crystal & symmetry & system & expt. & method & remark & mean electron effective mass [electron masses] \\
\hline
RbKTiCl$_6$ & I$\bar{4}$, tetragonal & keeping the RbKZrCl$_6$ lattice & - & LAK & doubtful & 3.22 \\
Sr$_2$AsI & R$\bar{3}$m, rhombohedral & - & - & rev-vdW-DF2 & - & 0.40 \\
Ba$_4$Mg$_4$AsP$_3$O$_2$ & Amm2, orthorhombic & - & - & DFT (PBEsol) & doubtful: the gap is so narrow that the bands may be inverted & 0.14 \\
InZnI$_3$ & C2/m, monoclinic & - & - & r²SCAN+rVV10 & doubtful & 0.49 \\
C$_6$H$_6$F$_8$O$_6$ & C2/c, monoclinic & at 1 GPa & - & DFT-LDA & - & 3.05 \\
Y$_4$Hf$_3$Si$_3$O$_{18}$ & Cm, monoclinic & - & - & HSE06 hybrid DFT & - & 1.24 \\
bismuth telluride (Bi$_2$Te$_3$) & P$\bar{3}$m1, trigonal & +1% isotropic strain within the (0001) plane & unstrained Bi2Te3 (tetradymite, R-3m): electron mass 0.58 m_e (density-of-states) & rev-vdW-DF2 & - & 0.10 \\
Pb2Cd2SnSe5 & R3m & R3m order with 12% unlike pairs & - & r2SCAN meta-GGA & - & 0.19 \\
PbZnSSe & R3m, rhombohedral & - & - & rev-vdW-DF2 & - & 0.65 \\
CaTl$_2$Se$_2$O$_8$ & R$\bar{3}$m, rhombohedral & keeping the SrTl$_2$Se$_2$O$_8$ lattice & - & SOGGA & - & 0.60 \\
InSbS$_2$ & R3m, rhombohedral & -0.75% isotropic strain within the (0001) plane & - & r²SCAN+rVV10 & - & 0.29 \\
ordered Sr$_{1.5}$Ca$_{2.5}$NiS$_6$ & R32, rhombohedral & - & - & r2SCAN meta-GGA & - & 0.55 \\
silver aluminium selenide (AgAlSe$_2$) & Ibam, orthorhombic & - & - & DFT (PBEsol) & - & 0.19 \\
carbon disulfide (CS$_2$) & Pnma, orthorhombic & - & - & DFT-LDA & doubtful & 1.76 \\
KRbCd2Ir2Cl12 & C2 & - & - & r2SCAN meta-GGA & doubtful & 4.27 \\
LaSeBr & Pnma, orthorhombic & - & - & r2SCAN meta-GGA & - & 1.05 \\
C$_4$H$_{10}$Se & P1, triclinic & biaxially strained by +1.5% in the (010) plane, cell otherwise fixed & - & r2SCAN meta-GGA & doubtful & 1.04 \\
Na$_2$ZnBr$_4$ & Cmmm, orthorhombic & -1% isotropic strain within the (001) plane & - & HSE06 hybrid DFT & - & 0.38 \\
AgCu$_2$PSe$_4$ & I$\bar{4}$2m, tetragonal & - & - & HSE06 hybrid DFT & - & 0.14 \\
BaZrSn$_2$O$_7$ & C2, monoclinic & - & - & HSE06 hybrid DFT & - & 0.46 \\
potassium hexabromostannate (K$_2$SnBr$_6$) & I4/m, tetragonal & - & - & r2SCAN meta-GGA & - & 0.51 \\
YLu$_2$TaO$_7$ & Cmcm, orthorhombic & keeping the LaLu$_2$TaO$_7$ lattice & - & DFT (PBEsol) & doubtful & 1.12 \\
Li$_4$LuSc$_3$Te$_8$ & C2/m, monoclinic & - & - & r2SCAN meta-GGA & - & 0.42 \\
zirconium trisulfide (ZrS$_3$) & P2$_1$/m, monoclinic & under +4.5% shear between [001] and [010] & - & rev-vdW-DF2 & - & 0.76 \\